| compound | space group | case | functional | remark | result |
|---|---|---|---|---|---|
| CoRhFeGa | Pmmm | - | MACE-MPA-0 (machine-learned potential) | - | volume 13 Å3/atom |
| BaCdOSe | P63mc | -0.75% (0001) biaxial strain | r2SCAN+D4 | - | wavenumber of the lowest-lying optical phonon at the Brillouin zone centre (negative if imaginary) 43.38 cm⁻¹; ε∞ (isotropic average) 4.937; static refractive index n(0) averaged over directions 2.222; signed birefringence (nε − nω) -0.209 |
| Cs2KInBr2Cl2 | P2/m | - | LDA | - | formation enthalpy -1.7 eV/atom |
| Ba3SiSe5 | I4/mcm | - | r²SCAN | without LO-TO splitting | highest-frequency Γ mode without LO–TO splitting 440 cm⁻¹ |
| PbGe5 | P63mc | - | PET-OMAD-S (machine-learned potential) | - | wavenumber of the lowest-lying optical phonon at the Brillouin zone centre (negative if imaginary) 18.98 cm⁻¹ |
| Sb4Se4I3Cl | Cm | - | HSE06+D3(BJ) | - | hole conductivity effective mass (directional harmonic mean) 0.391 m₀; E_mix (ref. SbSeCl and SbSeI, both R-3m) 5.313 meV/atom |
| Sr3AsBr3 | Pm-3m | - | r²SCAN | - | volume 35 Å3/atom |
| BeAg2SnSe4 | I-42m | - | PET-OMat-S (machine-learned potential) | - | elastic stiffness c44 23.43 GPa; ν_VRH 0.347; vL (polycrystal) 3.666 km/s; shear sound speed (polycrystalline) 1.776 km/s; Debye temperature from elastic constants 202.8 K |
| CsAuS2 | P4/mbm | - | HSEsol | - | theoretical band gap 2.0 eV |
| Ca2CdAl7 | P4mm | - | PET-OMAD-S (machine-learned potential) | - | Hill shear modulus 23.44 GPa; VRH Young's modulus 61.65 GPa; elastic stiffness c11 75.37 GPa; elastic stiffness c12 44.09 GPa; elastic stiffness c13 38.14 GPa; elastic stiffness c33 115.4 GPa |
| TaTiN2 | P-62m | - | GGA-PBEsol | - | theoretical band gap 0.0 eV |
| Mg2ZnI6 | C2/m | - | vdW-DF-C09 | - | theoretical direct band gap 2.482 eV |